Computed values

An O atom (bonded to 3 In at 2.07 to 2.15 Å) in low-density a-InGaZnO4 model with ρ = 5.24 g·cm⁻³ (defect-free, quenched sample 6) was studied in HSE06 on r2SCAN geometries (remark: such values missed their lab check; a learned potential made the glass), where its ¹⁷O quadrupolar coupling constant C_Q equals 4.97 MHz.
Within LAK on r2SCAN geometries, an O atom (bonded to 1 In, 1 Ga and 1 Zn; 3.68 Å from the defect) at interstitial H (charge -1; as a hydroxyl; nearest metals In at 2.3 Å, Zn at 2.5 Å, In at 2.6 Å, Zn at 2.8 Å and In at 2.9 Å) in a-In–Ga–Zn–O with cation ratio In:Ga:Zn = 4:2:3 (remark: such values missed their lab check; a learned potential made the glass; metals trap two of the electrons, and in HSE06 such forms are almost never as stable as charge +1; includes a lasting rearrangement of the glass) is found to have a ¹⁷O quadrupolar coupling constant C_Q of 5.04 MHz.